First-principles data

3R-InAgO$_{2}$, indium-site palladium, 1 out of 7 | DFT-LDA (remark: doubtful: it includes the strain energy of another functional's geometry) | substitution energy 3.43 eV
SiAs$_{2}$, neutral silicon vacancy (site 1 of 2) in a sheet, 48-site supercell | HSE06 hybrid DFT | thickness between the outermost atoms 6.096 angstrom | average displacement of first-nearest-neighbor atoms away from the defect site -0.570 angstrom | maximum host-atom displacement Δr$_{max}$ 1.278 angstrom
cubic ScHfRhZn intermetallic [F$\bar{4}$3m], rhodium-site iron, 1 out of 8 | r2SCAN meta-GGA | near-Fermi-level density of states (DOS, window half-width ≈ 0.4 eV) 0.585 states/eV per atom
Ru$_{2}$Rh$_{2}$NiAl$_{5}$ intermetallic, thin film exposing the (110) face, approximately 8 Å thick, with Ir on the outermost Ru sites | r2SCAN meta-GGA | work function Φ 4.91 eV
orthorhombic ZnLi$_{2}$GeO$_{4}$ [Pmn2$_{1}$], neutral lithium vacancy, 32-site supercell | DD-r²SCANH | calculated largest gap near E$_{F}$ 4.075 eV | calculated ε(lowest unoccupied) − ε(highest occupied) 2.163 eV | net spin magnetic moment per cell 1 μ_B | maximum atom-resolved spin moment 0.719 μ_B
tetragonal Lu$_{2}$Ni$_{2}$In intermetallic [P4/mbm], (100) surface, d$_{slab}$ = 10.8 Å | r²SCAN+SOC (remark: doubtful: it includes the strain energy of another functional's geometry) | surface formation energy 1.52 J m⁻²
tetragonal nickel boride Ni$_{2}$B [I4/mmm] | BEEF-vdW | near-Fermi-level density of states (DOS, window half-width ≈ 0.4 eV) 0.428 states/eV per atom
RuNi3Al4 [P4/mmm], (110) surface, 6.2 Å film | N12 | near-Fermi-level density of states (DOS, window half-width ≈ 0.2 eV) 0.481 states/eV per atom
Hf2SnSe6 [C2/m], sheet, 1 layer | optB88-vdW | CBM depth below vacuum 5.72 eV
W2Mo3S4Se6 [Cm], sheet, 1 layer | HSE06+D3(BJ) | calculated band gap E$_{g}$ 2.00 eV
tetragonal ordered In$_{0.6}$Al$_{0.4}$As [I$\bar{4}$m2], indium-site germanium (site 2 of 2), 1 out of 9 | PBEsol+D3 (remark: doubtful: it includes the strain energy of another functional's geometry) | substitution energy 1.04 eV
Au7CuAl2 [I4/mmm] | HSE06 hybrid DFT (remark: doubtful: it includes the strain energy of another functional's geometry) | formation enthalpy -0.18 eV per atom